When Ru at the Σ3 (112)[1-10] symmetric tilt grain boundary in fcc Ir (substituting on the most open Ir site, one solute atom per 0.72 nm²) is calculated with r²SCAN (remark: this method missed its lab check), the segregation energy relative to a substitutional site in bulk Ir (negative = favorable segregation) is 0.15 eV.